DFT results

Calculations on TaLiNa₂O₄ (space group Cm, #8) with SevenNet-l3i5 (machine-learned potential) yield an E_f of -2.28 eV/atom.
With TM, we obtain for AlTi₃N₂ MAX phase (remark: doubtful: it includes the strain energy of another functional's geometry) an E_f of -1.44 eV/atom.
Calculations on ordered Sn₀.₁Ge₀.₃Si₀.₆ (space group I4̄m2, #119) with DFT-PBEsol (remark: without LO-TO splitting) yield a highest optical phonon frequency at Γ of 466 cm⁻¹.
With HSEsol, we obtain for RbCrF6 (space group R-3) (-1.2% biaxial strain in the (0001) plane) a total magnetic moment per atom of 0.12 μB per atom.